Calculated properties

With HSE06, we obtain for Sc$_2$ZrN$_3$ (space group P-3m1) a density of states within about 0.2 eV of the Fermi energy of 0.140 states/eV per atom.
With r2SCAN, we obtain for TaVMoRh (space group F-43m) a room-temperature resistivity of 52 micro-ohm cm.
With HSE06, we obtain for Ag3CuAl4 (space group P4/mmm) (remark: without LO-TO splitting) a highest Γ-point phonon frequency of 242 cm^-1.
With HSE06, we obtain for Cs2KRhH6 (space group Fm-3m, #225) an average electron effective mass of 0.76 m_0.
Calculations on Pb$_5$SnS$_2$Te$_4$ (space group Pm) (-3.6% (100) biaxial strain) with PBEsol yield a strain-induced change in total energy of 18.22 meV/atom and a mean biaxial stress (tension positive) of -2.667 GPa.
Calculations on LaPtSi (space group I4$_1$md) with LDA yield a mean atomic volume of 21 Å^3/atom.
Calculations on Co$_4$NbV$_3$ (space group I4/mmm) with HSEsol yield a density of states within about 0.2 eV of the Fermi energy of 0.806 states/eV per atom.
With PBEsol, we obtain for Ga$_4$AlP$_4$As (space group Imm2) (under biaxial strain of +1.6% in the (010) plane, other dimensions fixed) (remark: without LO-TO splitting) a highest Γ-point phonon frequency of 434 cm^-1.
With r2SCAN, we obtain for InB$_3$N$_4$ (space group Cm) (-1% (001) biaxial strain) a mean atomic volume of 9 Å^3/atom.
Calculations on BaAuAgGe$_2$ (space group I-4m2) with PBEsol yield an E$_{form}$ of -0.5 eV atom⁻¹.
Calculations on Ti$_6$CN$_5$ (space group P-3m1) with PET-OMat-S (machine-learned potential) yield a shear modulus (VRH average) of 162.4 GPa, an E$_{Hill}$ of 405.4 GPa, a C$_{11}$ of 479.8 GPa, a C$_{12}$ of 156.4 GPa, a C$_{13}$ of 168.9 GPa and a C$_{33}$ of 462.7 GPa.
With r2SCAN, we obtain for KLi$_4$CuO$_2$Se (space group P4/mmm) a hole eff. mass (directional harmonic avg.) of 0.655 m_0.